ordered SrAgP0.5Sb0.5 [No. 187] by BLYP → electronic density of states near the Fermi level (within about 0.2 eV) 0.042 states/eV per atom
intermetallic TiV4Pt3 [No. 65] by LDA → electronic density of states near the Fermi level (within about 0.2 eV) 1.125 states/eV per atom
intermetallic Nb3MoRu2 [No. 123], +2% equibiaxial strain in (001), other strain components zero by PBEsol → electronic density of states near the Fermi level (within about 0.2 eV) 0.822 states/eV per atom, E_strained − E_unstrained 19.71 meV atom⁻¹, mean in-plane stress (negative in compression) 10.37 GPa
GaAlNBi [No. 31], in the unit cell of GaAlNSb by LDA → electronic density of states near the Fermi level (within about 0.2 eV) 0.314 states/eV per atom
MnCo2In3 [P4/mmm] by LDA → electronic density of states near the Fermi level (within about 0.2 eV) 0.600 states/eV per atom, spin polarisation near the Fermi level -13.39 %, highest spin magnetic moment among all atomic sites 2.714 μ_B, magnetocrystalline anisotropy energy (positive for an easy axis) 0.104 meV atom⁻¹, magneto-crystalline anisotropy energy (MAE) per volume (positive values favour an easy axis) 1.143 MJ/m³, element-resolved orbital moment for the most magnetic element 0.034 μ_B
AsAlNSb [No. 156], in the unit cell of InAlNSb by r2SCAN+D3(BJ) → electronic density of states near the Fermi level (within about 0.2 eV) 0.307 states/eV per atom
intermetallic RuCo2NiAl2 [No. 156], at p = 2.5 GPa by HSE06 → electronic density of states near the Fermi level (within about 0.2 eV) 0.284 states/eV per atom, spin polarisation near the Fermi level -17.25 %, highest spin magnetic moment among all atomic sites 1.631 μ_B
intermetallic Fe3Sn2 [No. 166] by PBEsol → electronic density of states near the Fermi level (within about 0.2 eV) 0.565 states/eV per atom, spin polarisation near the Fermi level 10.18 %, highest spin magnetic moment among all atomic sites 2.061 μ_B [experimental value: ordered moment 2.02 μB (rhombohedral, for Fe, 4.2 K)]